Task: estimate the RPBE//PBE0-D3(BJ) result for the gas-phase reaction SiF2(CH3)2 → SiF2CH2 + CH4 (remark: not checked against measurements).
Answer: reaction enthalpy at 298 K 248.1 kJ/mol

Q: What does DD-RSH-CAM give for Nb on the Si site in zincblende GeSi (remark: less sure for a partly filled d or f shell; a charge may not be stable)?
A: The (+/0) donor level above the valence band is 0.06 eV and the (+/0) donor level below the conduction band is 0.95 eV.

Q: What does r²SCAN give for an O vacancy near the interface of amorphous HfO2 on amorphous InGaZnO4 (2.4 Å into the amorphous InGaZnO4 from interface 1, total charge +1, reaction: H in the O vacancy → the vacancy + H on a nearby anion) (remark: one path at one site in one model; the products have a lower arrangement; not checked against measurements)?
A: The back-reaction barrier, Eb,rev is 0.41 eV and the reaction energy is 0.74 eV.

Task: estimate the r2SCAN+SOC + Boltzmann transport with a constant mean free path result for LiRh2Ge (Fm-3m) (r2SCAN structure) (remark: the same calculation in r2SCAN missed its lab check).
Answer: ordinary Hall coefficient for ωcτ ≪ 1 at 295 K (RH < 0 for electrons) 3.00 ×10⁻¹⁰ m³/C

Task: estimate the harmonic transition-state theory on RPBE//rev-vdW-DF2 result for the reaction Ti(N(CH3)2)4* → Ti(CH3NCH2)(N(CH3)2)3* + H* on Si-terminated C54-TiSi2(111) precovered with 17.6 Ti per nm² (1.82 nm² cell) (remark: the program warned about an electronic state; the barrier may be too high, as the path starts above the reactants' lowest state; may be too fast, as any rise to the separated fragments isn't counted).
Answer: log10(k1/s⁻¹), forward step, T = 200 °C 4.1, log10(k1/s⁻¹), forward step, T = 300 °C 5.5 and log10(k1/s⁻¹), forward step, T = 400 °C 6.5

Q: What does ωB97M-V//ωB97X-D3(BJ) give for the gas-phase ion-pair formation e⁻ + AlH(iBu) → Al(iBu)⁺ + H⁻ + e⁻ (remark: not checked against measurements)?
A: The reaction threshold energy from thermochemistry at 0 K is 8.30 eV.

Q: What does HSE06-D3(BJ)//r2SCAN+rVV10 give for the etch step *HfF4 + HCl(g) → *HfF4-Cl + H (on 1 O) (HCl splitting its H-Cl bond) on amorphous HfO2 surface with an F coverage of 6.7 nm⁻² (at a site where one Hf atom starts bonded to O at 1.96, O at 2.03, O at 2.03, F at 2.16, F at 2.18, F at 2.25, F at 2.43 Å, 1.19 nm² cell) (remark: not checked against measurements; one patch of a glass that a learned potential made; one site of one small amorphous model; the surface is metastable, as it has a lower form)?
A: The adsorption energy of the reactant in the initial state, negative when bound is -0.70 eV.

Q: What does ωB97X-D3(BJ) give for the transition state of the gas-phase reaction Hf(CH3O)(MeCp)2(CH3) + cyclo[NHSiH2NHSiH2] → Hf(NHSiH2NHSiH2CH3)(CH3O)(MeCp)2 (singlet path; second reactant: a molecular model of a silazane ring of two Si; surface modeled: silicon nitride)?
A: The unsigned imaginary frequency νi is 169 cm⁻¹, the length of the extra hafnium-silicon bond connecting the two reaction partners is 3.25 angstrom, the MBO of the extra Hf–Si bond between the two reactants is 0.14 and the q_Hirshfeld (first reactant fragment) is 0.11 e.

Q: What does r²SCAN give for TiIrGe (Pnma) (r2SCAN structure, axes b < a < c)?
A: The mean Fermi velocity vF is 2.38 ×10⁵ m/s.

Q: What does r2SCAN+rVV10 give for the reaction Hf(NMe2)4 → C8H23HfN4* + H* (by C-H scission; Hf(NMe2)4 = tetrakis(dimethylamido)hafnium) at a full inhibitor layer of trimethoxy(propyl)silane (bound by Si(nPr)(OMe)3 → SiC5H13O2* + CH2O* + ½ H2; 2.0 per nm²), less one molecule per cell, on clean Mo(110) (1.54 nm² cell) (remark: not checked against measurements)?
A: The TS energy relative to separated reactants is -0.63 eV, the barrier height measured from the adsorbed state is 0.31 eV, the inhibitor-induced shift in transition-state energy (inhibited minus uninhibited surface, each at its best site) is 2.61 eV and the ΔE, separated reactants → adsorbed products is -1.75 eV.

Task: estimate the optB88-vdW//rev-vdW-DF2 result for an overlayer of Mo atoms on hexagonal MoSi2(10-11) (Si termination) (1.07 nm² cell) (remark: not checked against measurements; lies above a mixture of thinner and denser layers in rev-vdW-DF2).
Answer: ΔEf per adsorbate at 16.9 nm^-2 vs. Mo(s), mean 0.66 eV and ΔEf per adsorbate at 17.8 nm^-2 vs. Mo(s), mean 0.65 eV

Task: estimate the rev-vdW-DF2 result for the dissociation of SiHOCH(CH2N(CH3)2)(CH3)* into SiOCH(CH2N(CH3)2)(CH3)* and H* on Ni(111) (remark: not checked against measurements).
Answer: energy of reaction with all species adsorbed separately -0.39 eV

Q: What does r2SCAN-D4//ωB97X-D3(BJ) give for gaseous GeFBr3 (name: tribromofluorogermane) (remark: not checked against measurements)?
A: The IE_ad is 10.44 eV, the vertical electron affinity (VEA) is 1.14 eV, the adiabatic EA is 2.36 eV and the VDE of the anion is 3.45 eV.

Q: What does r2SCAN+rVV10 give for HF-covered GaAs(110) (4.4 HF/nm², initially bare) (1.35 nm² cell)?
A: The q_Ga from Bader analysis before modification, averaged over surface Ga that will bond to 1 added F is 0.68 e, the mean Bader charge of surface Ga bonded to 1 added F, after modification is 1.18 e, the pre-modification average Ga–As back-bond distance (bonds that remain unbroken) at surface Ga sites that bind 1 added F is 2.416 angstrom and the dbb(Ga–As), mean over intact back bonds, after modification, surface Ga bonded to 1 added F is 2.439 angstrom.

Q: What does transition-state theory on r2SCAN+rVV10 give for MoO2Cl2 adsorbed on a full inhibitor layer of butyltrihydroxysilane (bound by Si(nBu)(OH)3 + H* → SiC4H11O2* + H2O; 2.8 per nm²) on amorphous SiO2 with 4.1 OH per nm² (1.45 nm² cell) (remark: not checked against measurements; one patch of a glass that a learned potential made; the slab has a lower form; with estimated vibrations)?
A: The activation energy for molecular desorption from the Arrhenius equation at 400 °C is 1.04 eV, the log10(A_des / s⁻¹) for molecular desorption at 400 °C is 18.0, the log10 of the rate coefficient for molecular desorption in s⁻¹ at 250 °C is 8.0, the log10 of the rate coefficient for molecular desorption in s⁻¹ at 400 °C is 10.2 and the log10 of the rate coefficient for molecular desorption in s⁻¹ at 550 °C is 11.6.

Q: What does RPBE//rev-vdW-DF2 give for the reaction Ru(dmbd)(CO)3* → Ru(dmbd)(CO)2* + CO* on Ru(0001) precovered with 3.8 NH per nm² (1.59 nm² cell, dmbd: 2,3-dimethylbutadiene)?
A: The transition-state energy relative to the adsorbed reactant is 0.19 eV and the transition-state energy referenced to the vapor-phase reactant is 0.11 eV.